- ordered LiIn0.5Al0.5Te2 (I-4, No. 82): HSEsol formation energy per atom -0.79 eV/atom
- Tl2MnGeTe4 (I-42m): r²SCAN formation energy per atom -0.35 eV/atom
- Ni3Ge2P (Cmcm): r²SCAN formation energy per atom -0.33 eV/atom
- AsF6Li3 (P-1, No. 2): r²SCAN formation energy per atom -2.77 eV/atom
- iron sesquioxide (P-1, No. 2): r²SCAN formation energy per atom -1.61 eV/atom; vs lab value: Fe2O3 (trigonal, R-3c): formation enthalpy = -822.2 kJ/mol (293 K)
- HfN (P63/mmc): r²SCAN formation energy per atom -1.87 eV/atom; vs lab value: HfN (B1, Fm-3m): formation enthalpy = -88.2 kcal/mol (298 K)
- AlCe2CrO6 (Fm-3m, No. 225): r²SCAN formation energy per atom -3.31 eV/atom
- GdMoC2 (Pnma): LDA formation energy per atom -0.31 eV/atom